First-principles data

1. rhombohedral AlGe₅Bi₂ (R3̄m): r2SCAN+rVV10 net moment 0.00 μB per atom
2. BaLu2Se4 (Pnma), (100) surface: r²SCAN surface energy 0.58 J/m²
3. trigonal GaCrMoTe₄ (P3): r2SCAN+rVV10 calculated band gap 0.00 eV
4. monoclinic W₄MnSi₂ (P2₁/m): r²SCAN net moment 0.00 μB per atom
5. rhombohedral KBiScOsO₆ (R3): HSE energy of formation -1.83 eV per atom
6. orthorhombic La₃ScGe₃ (Cmce): r²SCAN energy of formation -0.91 eV per atom
7. OsSe6 (P21/c): r2SCAN+rVV10 density 6.48 g/cm³, energy above competing phases 145 meV/atom, cohesive energy 3.52 eV/atom, states at Fermi level 0.04 per eV per atom
8. Ni9Cu3Ge10Si2 (P3): r2SCAN+rVV10 volume 12.8 Å³ per atom
9. tetragonal ZrFeAl₄ (P4/mmm): r²SCAN density 4.50 g/cm³, energy above competing phases 59 meV/atom, cohesive energy 4.52 eV/atom, states at Fermi level 0.33 per eV per atom
10. triclinic MnHf₂TaN₅ (P1̄): r²SCAN net moment 0.00 μB per atom
11. Zr3Cu5 (Cmce): r²SCAN (remark: the magnetic order is undecided) net moment 0.00 μB per atom
12. hexagonal Zr₃Co₃GaSi₂ (P6̄2m), (101̄0) slab: r²SCAN surface energy 2.33 J/m²
13. rhombohedral Cs₄AgBiTe (R3m): r²SCAN calculated least direct gap 0.97 eV
14. orthorhombic CsFeO₂ (P2₁2₁2₁), transition: Néel: HSE06 fit to orders, Monte Carlo Néel temperature by the fit to orders in HSE06 840 K
15. trigonal ScWCu₂C (P3): r²SCAN energy of formation -0.14 eV per atom
16. tetragonal Co₄Ni₇Zn (P4/mmm): r²SCAN volume 10.8 Å³ per atom
17. orthorhombic FeSb₂ (iron diantimonide) (Pnnm): r²SCAN density 7.85 g/cm³, energy above competing phases 76 meV/atom, cohesive energy 3.18 eV/atom, states at Fermi level 0.26 per eV per atom [measured: density 8.27 g/cm³ (marcasite, from X-ray cell)]
18. rhombohedral ScWO₃ (R3̄): r2SCAN+U largest atomic moment 1.45 μB, magnetisation 0.00 T, lead of parallel spins over the best other order -278 meV per magnetic atom
19. triclinic Ca₂TiReO₆ (P1̄): r²SCAN shear modulus 95 GPa, Young's modulus 241 GPa
20. BiW2O7 (P2/c): r2SCAN+U volume 13.3 Å³ per atom
21. monoclinic LiInI₄ (lithium tetraiodoindate) (P2₁/c), (111) slab: r2SCAN+rVV10 surface energy 0.19 J/m²
22. hexagonal cesium nickel trifluoride (P6₃/mmc): r²SCAN energy of formation -2.59 eV per atom
23. AlF (P4/nmm): r²SCAN density 3.20 g/cm³, energy above competing phases 810 meV/atom, cohesive energy 4.01 eV/atom, states at Fermi level 0.16 per eV per atom
24. orthorhombic LaGa₃N₄ (Pbca), NSP calculation: r²SCAN density 5.97 g/cm³, cohesive energy 4.68 eV/atom
25. monoclinic Y₂Mn₂Te₅ (Cm): r2SCAN+rVV10 volume 32.8 Å³ per atom
26. cubic AgBiTe₂ (silver bismuth telluride) (Fd3̄m), NSP calculation: r2SCAN+rVV10 density 8.18 g/cm³, cohesive energy 2.87 eV/atom [measured: AgBiTe2 (phase not stated): density 8.14 g/cm³ (X-ray density)]
27. tetragonal CoSnWO₆ (P4̄2₁m): r2SCAN+U+rVV10 energy of formation -1.94 eV per atom
28. monoclinic Au₂ZrOSe₄ (P2₁/m): r2SCAN+rVV10 volume 20.9 Å³ per atom
29. monoclinic La₄CuO₇ (C2/m): HSE net moment 0.00 μB per atom
30. orthorhombic Fe₂AlO₄ (Imma): r2SCAN+U density 4.70 g/cm³, energy above competing phases 56 meV/atom
31. orthorhombic Ca₂OTe (Cmcm): r²SCAN calculated band gap 1.92 eV
32. monoclinic MnFeSi₂ (P2₁), (111̄) slab: r²SCAN surface energy 2.01 J/m²